With DFT (PBEsol), we obtain for cubic ScAgSn (F-43m) an enthalpy of formation of -0.5 eV per atom.

Calculations on PbSi5C6 (C222) with r2SCAN meta-GGA yield an enthalpy of formation of 0.0 eV per atom.

Calculations on cubic barium hexafluorostannate (Fm-3m) with DFT (PBEsol) yield an enthalpy of formation of -3.1 eV per atom.

With vdW-DF-cx, we obtain for AuLiCu2 (P4/mmm) an enthalpy of formation of -0.2 eV per atom.

Calculations on Sr2ZnCd3Al2Si2 (C2) with r2SCAN+D3(BJ) yield an enthalpy of formation of -0.3 eV per atom.

With DFT (PBEsol), we obtain for tetragonal Rb2SO2F4 (I4/mmm) an enthalpy of formation of -2.0 eV per atom.

Calculations on InGaAl2Sb3As (Cm) with OFR2 (remark: doubtful: it includes the strain energy of another functional's geometry) yield an enthalpy of formation of 0.0 eV per atom.

With PET-OMAD-S (machine-learned potential), we obtain for tetragonal Rb2Mg2PAs (P4mm) an enthalpy of formation of -0.6 eV per atom.

With DFT (PBEsol), we obtain for MoW2AlN4 (P3m1) an enthalpy of formation of -0.5 eV per atom.

Calculations on monoclinic Zn4Pb2Se4TeS (Cm) with rMS-RPBEl (remark: doubtful: it includes the strain energy of another functional's geometry) yield an enthalpy of formation of -0.4 eV per atom.

With WC, we obtain for orthorhombic Ti2VSn (Ama2) (remark: doubtful: it includes the strain energy of another functional's geometry) an enthalpy of formation of -0.2 eV per atom.

With MS-PBEl, we obtain for tetragonal PtPdAgAl (P4mm) an enthalpy of formation of -0.7 eV per atom.

With optB88-vdW, we obtain for hexagonal Hf2InN (P6_3/mmc) (remark: doubtful: it includes the strain energy of another functional's geometry) an enthalpy of formation of -1.1 eV per atom.

With vdW-DF3-opt2, we obtain for rhombohedral Ta2V2W3 (R-3m) an enthalpy of formation of -0.1 eV per atom.

With RPA@r2SCAN, we obtain for orthorhombic Ir2RhAg (Pmm2) an enthalpy of formation of 0.2 eV per atom.

Calculations on orthorhombic Ag2SiSe3 (Imm2) with DFT (PBEsol) yield an enthalpy of formation of -0.2 eV per atom.

Calculations on monoclinic BaSrAu2Si4P6 (Pm) with DFT (PBEsol) yield an enthalpy of formation of -0.5 eV per atom.

With PET-OMat-S (machine-learned potential), we obtain for La2TaNb3Ru4 (C222) an enthalpy of formation of -0.2 eV per atom.

Calculations on tetragonal LiBa4CuC2O10 (I-42m) with r2SCAN meta-GGA yield an enthalpy of formation of -2.3 eV per atom.

Calculations on monoclinic Pd3PtTe4 (C2/m) with DFT (PBEsol) yield an enthalpy of formation of -0.3 eV per atom.

Calculations on tetragonal Sr2SH2 (I4/mmm) with DFT-LDA yield an enthalpy of formation of -1.3 eV per atom.

Calculations on monoclinic Pb5HgSe6 (C2/m) with HSE06 hybrid DFT yield an enthalpy of formation of -0.5 eV per atom.

With r2SCAN meta-GGA, we obtain for orthorhombic Ag4Si (Cmmm) an enthalpy of formation of 0.2 eV per atom.

With DFT (PBEsol), we obtain for tetragonal Ti3In (P4/mmm) an enthalpy of formation of -0.1 eV per atom.